Simulation summary

| Formula | Space group | Functional | D_calc [g/cc] | E_hull (compound itself excluded from the hull) [meV/atom] | Crystal binding energy relative to isolated atoms [eV per atom] | Total DOS at the Fermi energy [per eV per atom] |
|---|---|---|---|---|---|---|
| Ca5Pd6Ge6 | Im-3m | r2SCAN | 6.26 | -23 | 4.25 | 0.30 |